Calculations on RuVO4(100) (Cmmm) (d_slab = 9.8 Å) with optB88-vdW yield a density of electronic states g(E) within roughly 0.2 eV on either side of the Fermi level of 0.519 states/eV per atom.

Calculations on a (100) film of MnAlGe (about 10 Å thick, with Na for the outermost Mn) with vdW-DF2 yield a density of electronic states g(E) within roughly 0.2 eV on either side of the Fermi level of 0.478 states/eV per atom, a spin polarisation in the vicinity of the Fermi level of -3.79 % and a highest spin moment of any atom of 2.501 μ_B.

With LDA, we obtain for ordered W0.5Mo0.5N (P-3m1) a density of electronic states g(E) within roughly 0.2 eV on either side of the Fermi level of 0.436 states/eV per atom and an average vF of 7.459 10⁵ m/s.

Calculations on hcp Na(0001) (d_slab = 6.2 Å) with r2SCAN+D3(BJ) yield a density of electronic states g(E) within roughly 0.2 eV on either side of the Fermi level of 0.460 states/eV per atom.

With revPBE, we obtain for C49 TiSi2(001) (d_slab = 5.3 Å) a density of electronic states g(E) within roughly 0.2 eV on either side of the Fermi level of 0.510 states/eV per atom.

Calculations on Zr2PdZn(110) (P4/mmm) (d_slab = 7.1 Å) with PBE yield a density of electronic states g(E) within roughly 0.2 eV on either side of the Fermi level of 1.262 states/eV per atom.

With LDA, we obtain for the (100) surface of NbNi3 (Pmmn) (6.3 Å film) a density of electronic states g(E) within roughly 0.2 eV on either side of the Fermi level of 0.512 states/eV per atom.

With PBE, we obtain for TiNbO4(100) (P-421m) (d_slab = 4.7 Å) a density of electronic states g(E) within roughly 0.2 eV on either side of the Fermi level of 0.643 states/eV per atom.

Calculations on ordered PtGe0.5Si0.5 (Pmn21) with PBE yield a density of electronic states g(E) within roughly 0.2 eV on either side of the Fermi level of 0.249 states/eV per atom.

With PBE, we obtain for DyFe2Ge2(100) (I4/mmm) (d_slab = 4.0 Å) a density of electronic states g(E) within roughly 0.2 eV on either side of the Fermi level of 1.778 states/eV per atom, a spin polarisation in the vicinity of the Fermi level of -60.45 % and a highest spin moment of any atom of 4.432 μ_B.

Calculations on PtNiZn2(110) (Pmmm) (d_slab = 6.4 Å) with PBEsol yield a density of electronic states g(E) within roughly 0.2 eV on either side of the Fermi level of 0.508 states/eV per atom.

With r²SCAN, we obtain for a film, in (110) orientation, of FeN (~9 Å thick) a density of electronic states g(E) within roughly 0.2 eV on either side of the Fermi level of 0.594 states/eV per atom.